{"compound": "Ba₂Cd₂P₂BrCl", "space_group": "#6", "method": "HSE06+D3(BJ)", "remark": "doubtful: it includes the strain energy of another functional's geometry", "mixing energy relative to BaCdPCl and BaCdPBr in the R3m structure [meV per atom]": 1.680}